Simulation summary

Compound & Symmetry & System & Method & Lowest As–In antisite pair formation energy [eV] \\
\hline
HgIn4As4Se & R3m, rhombohedral & elements: As and In & r²SCAN & 2.47 \\